DFT results

| formula | space group | method | result |
|---|---|---|---|
| NiNa₅O₂S | P4/mmm | r²SCAN | mean Bader basin volume V_Bader of Na 9.8 Å^3; mean Bader basin volume V_Bader of Ni 33.9 Å^3; mean Bader basin volume V_Bader of O 18.3 Å^3; mean Bader basin volume V_Bader of S 44.7 Å^3 |
| V₂OF₅ | P1 | r²SCAN+U | mean Bader basin volume V_Bader of V 7.3 Å^3; mean Bader basin volume V_Bader of O 14.8 Å^3; mean Bader basin volume V_Bader of F 14.0 Å^3 |
| Sc₃Y₂S₄ | P3̄m1 | r²SCAN | mean Bader basin volume V_Bader of Y 14.8 Å^3; mean Bader basin volume V_Bader of Sc 17.0 Å^3; mean Bader basin volume V_Bader of S 25.7 Å^3 |
| ZrHTeBr | R3m | r²SCAN+rVV10 | mean Bader basin volume V_Bader of Zr 13.1 Å^3; mean Bader basin volume V_Bader of H 6.2 Å^3; mean Bader basin volume V_Bader of Te 35.1 Å^3; mean Bader basin volume V_Bader of Br 30.4 Å^3 |
| Zn₄Zr₃Se | I4/mcm | r²SCAN | mean Bader basin volume V_Bader of Zr 15.6 Å^3; mean Bader basin volume V_Bader of Zn 17.7 Å^3; mean Bader basin volume V_Bader of Se 22.9 Å^3 |
| C20H14O2 | P-1 | r²SCAN+rVV10 | mean Bader basin volume V_Bader of C 10.5 Å^3; mean Bader basin volume V_Bader of H 6.3 Å^3; mean Bader basin volume V_Bader of O 17.7 Å^3 |
| Pb₂TlCl₅ | P2₁/c | r²SCAN+rVV10 | mean Bader basin volume V_Bader of Tl 29.7 Å^3; mean Bader basin volume V_Bader of Pb 22.9 Å^3; mean Bader basin volume V_Bader of Cl 28.3 Å^3 |
| TlRb₃Cs₄I₈ | R3̄m | r²SCAN+rVV10 | mean Bader basin volume V_Bader of Cs 42.0 Å^3; mean Bader basin volume V_Bader of Rb 30.8 Å^3; mean Bader basin volume V_Bader of Tl 36.3 Å^3; mean Bader basin volume V_Bader of I 62.5 Å^3 |
| C₁₃H₂₀BrNO₄ | P1̄ | r²SCAN+rVV10 | mean Bader basin volume V_Bader of C 8.0 Å^3; mean Bader basin volume V_Bader of H 6.3 Å^3; mean Bader basin volume V_Bader of O 15.4 Å^3; mean Bader basin volume V_Bader of N 10.4 Å^3; mean Bader basin volume V_Bader of Br 36.2 Å^3 |
| RuAgO₃ | R3̄c | r²SCAN | mean Bader basin volume V_Bader of Ag 17.5 Å^3; mean Bader basin volume V_Bader of Ru 10.1 Å^3; mean Bader basin volume V_Bader of O 12.0 Å^3 |
| TaLi₂RbSe₄ | Ama2 | r²SCAN+rVV10 | mean Bader basin volume V_Bader of Rb 31.7 Å^3; mean Bader basin volume V_Bader of Li 3.8 Å^3; mean Bader basin volume V_Bader of Ta 16.2 Å^3; mean Bader basin volume V_Bader of Se 44.7 Å^3 |
| ScCeSrO₄ | Cmc2₁ | r²SCAN+U | mean Bader basin volume V_Bader of Sr 16.6 Å^3; mean Bader basin volume V_Bader of Ce 18.8 Å^3; mean Bader basin volume V_Bader of Sc 8.0 Å^3; mean Bader basin volume V_Bader of O 14.7 Å^3 |
| Hg₃Na₆F₁₄ | P3 | r²SCAN | mean Bader basin volume V_Bader of Na 8.2 Å^3; mean Bader basin volume V_Bader of Hg 19.8 Å^3; mean Bader basin volume V_Bader of F 16.8 Å^3 |
| orthorhombic La(CO₃)(OH) | P2₁2₁2₁ | r²SCAN | mean Bader basin volume V_Bader of La 17.6 Å^3; mean Bader basin volume V_Bader of H 2.4 Å^3; mean Bader basin volume V_Bader of C 3.1 Å^3; mean Bader basin volume V_Bader of O 14.3 Å^3 |
| CrCdCs₂Cl₆ | I4/mmm | r²SCAN+U+rVV10 | mean Bader basin volume V_Bader of Cs 35.6 Å^3; mean Bader basin volume V_Bader of Cd 15.7 Å^3; mean Bader basin volume V_Bader of Cr 11.5 Å^3; mean Bader basin volume V_Bader of Cl 29.2 Å^3 |
| RhMnTiHf | P4mm | r²SCAN | mean Bader basin volume V_Bader of Hf 13.3 Å^3; mean Bader basin volume V_Bader of Ti 9.9 Å^3; mean Bader basin volume V_Bader of Mn 16.5 Å^3; mean Bader basin volume V_Bader of Rh 20.4 Å^3 |
| ZnMn₄Zr₅ | P4/mmm | r²SCAN | mean Bader basin volume V_Bader of Zr 17.8 Å^3; mean Bader basin volume V_Bader of Mn 19.8 Å^3; mean Bader basin volume V_Bader of Zn 20.6 Å^3 |
| TiLaAs₂ | R3̄m | r²SCAN | mean Bader basin volume V_Bader of La 22.0 Å^3; mean Bader basin volume V_Bader of Ti 11.4 Å^3; mean Bader basin volume V_Bader of As 28.7 Å^3 |
| Sn₄ZnMg₃Ba₂ | P4̄m2 | r²SCAN | mean Bader basin volume V_Bader of Ba 29.7 Å^3; mean Bader basin volume V_Bader of Mg 8.2 Å^3; mean Bader basin volume V_Bader of Zn 21.6 Å^3; mean Bader basin volume V_Bader of Sn 44.4 Å^3 |
| Sn₂Pt₉Fe | P4/mmm | r²SCAN | mean Bader basin volume V_Bader of Fe 9.6 Å^3; mean Bader basin volume V_Bader of Pt 17.0 Å^3; mean Bader basin volume V_Bader of Sn 13.5 Å^3 |
| MgY₄S₅ | I4/m | r²SCAN | mean Bader basin volume V_Bader of Y 15.3 Å^3; mean Bader basin volume V_Bader of Mg 5.8 Å^3; mean Bader basin volume V_Bader of S 27.6 Å^3 |
| CoMgO₃ | Pnma | r²SCAN+U | mean Bader basin volume V_Bader of Mg 4.5 Å^3; mean Bader basin volume V_Bader of Co 6.7 Å^3; mean Bader basin volume V_Bader of O 10.9 Å^3 |
| Ag₄K₂S₃ | C2/m | r²SCAN | mean Bader basin volume V_Bader of K 21.0 Å^3; mean Bader basin volume V_Bader of Ag 19.6 Å^3; mean Bader basin volume V_Bader of S 28.6 Å^3 |
| CaAu2Ga | R-3m | r²SCAN | mean Bader basin volume V_Bader of Ca 14.0 Å^3; mean Bader basin volume V_Bader of Au 27.5 Å^3; mean Bader basin volume V_Bader of Ga 16.8 Å^3 |
| CaY3Fe | Pm-3m | r²SCAN | mean Bader basin volume V_Bader of Ca 20.7 Å^3; mean Bader basin volume V_Bader of Y 29.1 Å^3; mean Bader basin volume V_Bader of Fe 49.7 Å^3 |
| Pt₅K | P6/mmm | r²SCAN | mean Bader basin volume V_Bader of K 16.2 Å^3; mean Bader basin volume V_Bader of Pt 19.1 Å^3 |
| AgRb₂Cl₂F₂ | I4/mmm | r²SCAN | mean Bader basin volume V_Bader of Rb 25.5 Å^3; mean Bader basin volume V_Bader of Ag 15.3 Å^3; mean Bader basin volume V_Bader of Cl 33.8 Å^3; mean Bader basin volume V_Bader of F 14.4 Å^3 |
| Bi25FeO40 | P23 | r²SCAN+U | mean Bader basin volume V_Bader of Bi 19.8 Å^3; mean Bader basin volume V_Bader of Fe 9.4 Å^3; mean Bader basin volume V_Bader of O 14.4 Å^3 |
| TaK₃TeSe₃ | R3m | r²SCAN+rVV10 | mean Bader basin volume V_Bader of K 22.7 Å^3; mean Bader basin volume V_Bader of Ta 16.6 Å^3; mean Bader basin volume V_Bader of Te 51.4 Å^3; mean Bader basin volume V_Bader of Se 42.9 Å^3 |
| Al₃Hf₄Y₂N₃ | C2/c | r²SCAN | mean Bader basin volume V_Bader of Y 15.6 Å^3; mean Bader basin volume V_Bader of Hf 14.8 Å^3; mean Bader basin volume V_Bader of Al 23.9 Å^3; mean Bader basin volume V_Bader of N 12.8 Å^3 |
| AgMg₁₁Ca | C2/m | r²SCAN | mean Bader basin volume V_Bader of Ca 17.5 Å^3; mean Bader basin volume V_Bader of Mg 16.3 Å^3; mean Bader basin volume V_Bader of Ag 66.8 Å^3 |
| GaCo₂Mg | P4/mmm | r²SCAN | mean Bader basin volume V_Bader of Mg 4.9 Å^3; mean Bader basin volume V_Bader of Co 15.9 Å^3; mean Bader basin volume V_Bader of Ga 14.7 Å^3 |